* HgSb2 (mercury antimonide) (space group P-3m1, trigonal), neutral O_{i}, 27 atoms/cell: r2SCAN meta-GGA N(E) within ~0.4 eV of E_F 0.271 states/eV per atom
* A15 SnTa3, Cd_{Ta}, sublattice concentration 1/24: v2-sregTM N(E) within ~0.4 eV of E_F 0.792 states/eV per atom
* Chevrel-phase LaMo6Se8: r2SCAN meta-GGA N(E) within ~0.4 eV of E_F 0.325 states/eV per atom
* Cu2Si (copper silicide) (space group P-62m, hexagonal), neutral V_{Si} (site 2 of 2), 27 atoms/cell: r2SCAN meta-GGA N(E) within ~0.4 eV of E_F 0.269 states/eV per atom